Computed values

We ran PBEsol+D3(BJ) on F in P63/m and found that its average volume per atom is 17.1 Å^3/atom.

We ran PBEsol on GaAl7Ca2O14 in P1 and found that its average volume per atom is 12.6 Å^3/atom.

When HgCuAgGeSe4 in I-4 is calculated with LDA, the average volume per atom is 24.2 Å^3/atom.

We ran PET-OMAD-S (machine-learned potential) on NiBaF6 in R-3m and found that its average volume per atom is 13.4 Å^3/atom.

When ZrSn2Se6 in R-3 is calculated with rVV10, the average volume per atom is 27.0 Å^3/atom.

We ran PBEsol on SnSi7 in R3m and found that its average volume per atom is 21.6 Å^3/atom.

When wurtzite MgSe in P63mc is calculated with PBEsol, the average volume per atom is 26.1 Å^3/atom.

When Bi3In4N in P-43m is calculated with PET-OMAD-S (machine-learned potential), the average volume per atom is 30.7 Å^3/atom.

When CdZnFr2I6 in P-3m1 is calculated with PBEsol, the average volume per atom is 40.3 Å^3/atom.

We ran optPBE-vdW on AlInP2 in R3m and found that its average volume per atom is 23.7 Å^3/atom.

We ran r²SCAN+SOC on Pt5W in P-62m (under uniaxial strain of +1% in the [1-100] direction) and found that its average volume per atom is 15.3 Å^3/atom.

We ran r2SCAN on Ca2TaN3 in C2/c and found that its average volume per atom is 15.3 Å^3/atom.